* cubic Ba2NiO6Ru (Fm-3m, cubic): r2SCAN+U D_calc 6.82 g/cm³, formation energy with respect to competing phases 21 meV per atom, D(E_F) 0.68 per eV per atom
* cubic IK3O (Pm-3m, cubic): PBE D_calc 2.78 g/cm³, formation energy with respect to competing phases -8 meV per atom, cohesion energy 2.66 eV atom⁻¹
* K2NaP (P63/mmc): LAK D_calc 1.86 g/cm³, formation energy with respect to competing phases -25 meV per atom
* Mo7O(P2O7)6 (Amm2): r2SCAN+U D_calc 3.37 g/cm³